First-principles data

formula & method & result \\
\hline
Al44Ga4N48 doped with sulfur & VASP (PBEsol, Makov-Payne) & (+/−) depth -0.160 eV; correlation energy U 0.432 eV \\
Al48N48 doped with tin & VASP (PBEsol, Makov-Payne) & (+/−) depth 0.747 eV; correlation energy U -0.278 eV; optical ionisation energy 1.95 eV \\
Al12Ga36N48 doped with carbon and strained to +1% & VASP (PBEsol, Makov-Payne) & (+/−) depth -0.534 eV; correlation energy U 1.14 eV \\
Al36Ga12N48 doped with tin and strained to +1% & our DFT code (r²SCAN, Freysoldt) & (+/−) depth 0.188 eV; correlation energy U -0.0620 eV \\